Ge(100) slab with HF uptake of 6.3 molecules per square nanometre, built from the bare p(2×2) surface with buckled dimers, lateral cell area of 1.28 nm² | rev-vdW-DF2//r2SCAN+rVV10 (remark: a rebuilt layer, which a real surface needn't reach; r2SCAN+rVV10 missed its lab check on level shifts) | ΔE_vac vs. the unmodified surface (referenced to the potential deep in the slab) 0.93 eV
H/diamond(100), coverage 4.0 H nm⁻², adsorbed on the clean 2×1 reconstruction with symmetric dimers, lateral cell area of 1.01 nm² | r2SCAN+rVV10 (remark: r2SCAN+rVV10's magnetism here may be an artefact; this method missed its lab check on level shifts) | ΔE_vac vs. the unmodified surface (referenced to the potential deep in the slab) -0.74 eV
rearranged fluorinated monoclinic HfO2(-111) with surface F, after 2-for-1 replacement of oxygen by fluorine (3.1 O replaced per nm²), lateral cell area of 1.31 nm² | r2SCAN+rVV10 (remark: a rebuilt layer, which a real surface needn't reach) | ΔE_vac vs. the unmodified surface (referenced to the potential deep in the slab) -0.18 eV
initially bare bixbyite In2O3(111), after replacing 0.6 O per nm² by 2 Cl each, 1.78 nm² cell | r2SCAN+rVV10 | ΔE_vac vs. the unmodified surface (referenced to the potential deep in the slab) 0.23 eV
a rearranged form of bare β-Si3N4(0001), after replacing 2.7 N per nm² by 3 Cl each, 1.50 nm² cell | RPBE//r2SCAN+rVV10 (remark: a rebuilt layer, which a real surface needn't reach) | ΔE_vac vs. the unmodified surface (referenced to the potential deep in the slab) 0.13 eV
initially bare monoclinic ZrO2(-111), after replacing 1.5 O per nm² by S, 1.33 nm² cell | rev-vdW-DF2//r2SCAN+rVV10 | ΔE_vac vs. the unmodified surface (referenced to the potential deep in the slab) 0.46 eV
GaN(0001) with 1.0 × 10¹⁴ HCl/cm² adsorbed on an initial termination of 75% Ga–OH and 25% Ga–H2O, lateral cell area of 1.05 nm² | RPBE//r2SCAN+rVV10 (remark: the polar slab has an unscreened field; the starting surface has a lower form) | ΔE_vac vs. the unmodified surface (referenced to the potential deep in the slab) 0.38 eV
AlN(0001) with a mixed termination of 75% Al–NH2 and 25% Al–NH3, after Br replaces 6.0 × 10¹⁴ NH2 per cm², lateral cell area of 1.00 nm² | HSE06//r2SCAN+rVV10 (remark: a rebuilt layer, which a real surface needn't reach; the polar slab has an unscreened field) | ΔE_vac vs. the unmodified surface (referenced to the potential deep in the slab) 1.62 eV
(2×1)-reconstructed Si(100) with OH/H-capped dimers (one of each per dimer, every OH on the same side of the row) after OH→F exchange of 2.5 per nm², lateral cell area of 1.18 nm² | r2SCAN+rVV10 (remark: this method missed its lab check on level shifts) | ΔE_vac vs. the unmodified surface (referenced to the potential deep in the slab) 0.75 eV
restructured bare (010) surface of β-Ga2O3 following adsorption of 15.3 molecules of HCl per square nanometer, lateral cell area of 1.37 nm² | RPBE//r2SCAN+rVV10 (remark: a rebuilt layer, which a real surface needn't reach) | ΔE_vac vs. the unmodified surface (referenced to the potential deep in the slab) -0.35 eV
initially bare α-Al2O3(0001), after adsorbing 10.2 HBr per nm², 1.37 nm² cell | r2SCAN+rVV10 (remark: a rebuilt layer, which a real surface needn't reach) | ΔE_vac vs. the unmodified surface (referenced to the potential deep in the slab) 2.71 eV
Si0.5Ge0.5(100), with OH on each dimer's Si and H on its Ge, on alternate sides of the row, after replacing 3.3 OH per nm² by Cl, 1.23 nm² cell | rev-vdW-DF2//r2SCAN+rVV10 (remark: one random arrangement of the alloy; r2SCAN+rVV10 missed its lab check on level shifts) | ΔE_vac vs. the unmodified surface (referenced to the potential deep in the slab) 0.93 eV
fluorinated ZnO(10-10) (wurtzite, rearranged, with F) following O → 2 F substitution at 4.5 sites/nm², lateral cell area of 1.34 nm² | r2SCAN+rVV10 (remark: a rebuilt layer, which a real surface needn't reach) | ΔE_vac vs. the unmodified surface (referenced to the potential deep in the slab) -0.16 eV
HBr-covered MgO(100) (8.5 HBr/nm², initially bare), lateral cell area of 1.41 nm² | RPBE//r2SCAN+rVV10 (remark: a rebuilt layer, which a real surface needn't reach) | ΔE_vac vs. the unmodified surface (referenced to the potential deep in the slab) 2.38 eV
HF-covered InP(110) (2.0 HF/nm², initially bare), lateral cell area of 1.47 nm² | RPBE//r2SCAN+rVV10 (remark: a rebuilt layer, which a real surface needn't reach; r2SCAN+rVV10 missed its lab check on level shifts) | ΔE_vac vs. the unmodified surface (referenced to the potential deep in the slab) -0.14 eV
hydroxylated rutile SnO2(110), with 4.7 terminal OH and 4.7 bridging OH per nm², after adsorbing 0.8 HCl per nm², lateral cell area of 1.29 nm² | rev-vdW-DF2//r2SCAN+rVV10 (remark: sensitive to the slab's thickness) | ΔE_vac vs. the unmodified surface (referenced to the potential deep in the slab) 0.03 eV
initially bare amorphous InGaZnO4, after replacing 0.9 O per nm² by 2 Cl each, 1.16 nm² cell | r2SCAN+rVV10 (remark: one patch of a glass that a learned potential made) | ΔE_vac vs. the unmodified surface (referenced to the potential deep in the slab) 0.21 eV
HF-adsorbed fluorinated rutile TiO2(110) (rearranged, terminal + bridging F, 1.7 HF/nm²), lateral cell area of 1.15 nm² | r2SCAN+rVV10 (remark: a rebuilt layer, which a real surface needn't reach; sensitive to the slab's thickness) | ΔE_vac vs. the unmodified surface (referenced to the potential deep in the slab) -0.44 eV